| Formula | Space group | Case | Functional | Result |
|---|---|---|---|---|
| Y3Ru2Al intermetallic | P4/mmm, No. 123 | same cell size and shape as Y3Ru2In | PET-OMat-S (machine-learned potential) | G_VRH 33.09 GPa; Hill-averaged Young's modulus 85.68 GPa; single-crystal elastic constant C11 135.9 GPa; single-crystal elastic constant C12 47.37 GPa; single-crystal elastic constant C13 45.97 GPa; single-crystal elastic constant C33 88.91 GPa |
| Sr2ZnO2I2 | C2/m | - | LDA | G_VRH 22.85 GPa; Hill-averaged Young's modulus 58.89 GPa; ν (Hill average) 0.289; polycrystalline longitudinal elastic wave velocity v_l 3.755 km/s; polycrystalline transverse sound velocity 2.046 km/s |